DFT results

compound & space group & system & method & remark & result & expt. \\
\hline
manganese fluorotitanate & Fm$\bar{3}$m & - & WC & - & calculated band gap 1.38 eV & - \\
Y-Sn compound Y$_5$Sn$_3$ & I4/mcm & (101) surface plane, 10.8 Å thick & r2SCAN & - & mean distance to the nearest neighbour 3.094 Å; distance between the film's outermost nuclei 9.481 Å; shortest distance between two atoms 2.999 Å & - \\
beta-arsenic(III) telluride & R$\bar{3}$m & substitutional Mn on the As site, 1-in-14 replacement & PBEsol & - & net spin moment of the cell 4 μB; largest spin moment on one atom 4.051 μB & - \\
Ca-Mg-Au compound CaMgAu$_2$ & - & (10$\bar{1}$0)-oriented film, around 9 Å in thickness, indices relative to the ordered structure's axes & PBEsol & - & work function 3.27 eV & - \\
Fe2PtAl3 & P4/mmm & (110) surface, 8.2 Å film & LDA & - & density of states within about 0.2 eV of the Fermi level 0.719 states/eV per atom; spin polarisation near the Fermi level -49.82 %; largest spin moment on one atom 1.803 μB & - \\
Y6C2N & C2/m & neutral C vacancy, 36-atom cell, from the pure elements & r2SCAN+SOC & doubtful: it includes the strain energy of another functional's geometry & formation energy 1.99 eV & - \\
lithium silver carbide LiAgC$_2$ & P$\bar{6}$m2 & (11$\bar{2}$0) surface plane, 7.5 Å thick & optB88-vdW & - & electron affinity 5.74 eV & - \\
Rh-In compound Rh$_7$In & Fm$\bar{3}$m & neutral Rh vacancy (next to 2 In and 10 Rh), supercell of 32 atoms, under indium-rich conditions & r2SCAN & - & formation energy 1.53 eV & - \\
Ti-In-Sn compound Ti$_{12}$InSn$_3$ & Pmmm & neutral Ti vacancy (site 4 of 5), 32-atom supercell & r2SCAN & - & density of states within about 0.4 eV of the Fermi level 1.381 states/eV per atom & - \\
Hg5ZnS3Se3 & P3m1 & I substituting for Se (site 1 of 3), 1 in 9 & vdW-DF-cx & doubtful: it includes the strain energy of another functional's geometry & substitution energy -0.02 eV & - \\
potassium zinc phosphide KZnP & P6$_3$/mmc & (11$\bar{2}$0) surface plane, 8.1 Å thick & BEEF-vdW & doubtful: it includes the strain energy of another functional's geometry & surface energy 0.52 J/m² & - \\
GaAgSeTe & I2$_1$2$_1$2$_1$ & substitutional Sn on the Ga site, 1-in-8 replacement & r2SCAN+D3(BJ) & - & calculated widest gap near the Fermi level 0.431 eV; calculated gap between filled and empty levels 0.000 eV & - \\
NbAu2 & Cmcm & (001) surface, 9.6 Å film & LDA & doubtful: it includes the strain energy of another functional's geometry & surface energy 1.53 J/m² & - \\
cesium indium fluoride Cs$_2$InF$_5$ & P4/mmm & substitutional Sr on the Cs site, 1-in-8 replacement & r2SCAN & - & lattice constant c 4.227 Å; mean distance from the doped site to its 10 nearest neighbours 2.815 Å; change in volume per atom -2.524 % & - \\
Ga$_5$N$_2$PAs$_2$ & Cm & neutral As vacancy (site 2 of 2), supercell size: 30 atoms, reference: pure elements & r2SCAN+D3(BJ) & - & formation energy 1.75 eV & - \\
Co-Pt compound CoPt$_3$ & Pm$\bar{3}$m & - & r2SCAN & - & density of states within about 0.4 eV of the Fermi level 0.784 states/eV per atom; spin polarisation near the Fermi level -20.26 %; largest spin moment on one atom 2.219 μB & ordered moment 1.64 μB (L1_2 ordered, for Co, bulk, chemically ordered, polarized neutron scattering) \\
Cr$_4$SbSe$_8$ & R$\bar{3}$m & - & r2SCAN & - & lattice constant a 7.279 Å; lattice constant c 19.75 Å & - \\
AlNaP$_2$Se$_6$ & C2 & - & rVV10 & - & lowest optical phonon at the zone centre (negative if imaginary) 55.42 cm⁻¹ & - \\
indium aluminum arsenide InAl$_2$As$_3$ & Pmn2$_1$ & substitutional Ga on the In site, 1-in-4 replacement & r2SCAN & - & calculated widest gap near the Fermi level 1.454 eV; calculated gap between filled and empty levels 1.454 eV & - \\
Y$_2$SSe$_2$ & Immm & - & HSE06 & - & calculated band gap 1.93 eV & - \\
Sc-Hf-Co compound ScHfCo$_4$ & F$\bar{4}$3m & neutral Co vacancy, 24-atom supercell & PBEsol+DMFT & - & largest lasting moment of a d shell in the paramagnet 0.312 μB; largest instantaneous moment of a d shell 1.481 μB & - \\
W$_2$GeSi$_3$ & P2$_1$/m & neutral W vacancy (next to 2 Ge and 8 Si), 24-atom supercell & r2SCAN & - & density of states within about 0.4 eV of the Fermi level 0.140 states/eV per atom & - \\
VTc & Pm-3m & (110) surface, 10.6 Å film & HSE12s & doubtful: it includes the strain energy of another functional's geometry & surface energy 3.52 J/m² & - \\
zirconium titanium arsenide Zr$_3$Ti$_4$As$_4$ & Immm & neutral Ti-on-As antisite defect (9-fold site), 33-atom supercell & r2SCAN & - & mean outward shift of the defect site's first shell of neighbours 0.072 Å; largest shift of a host atom 0.231 Å & - \\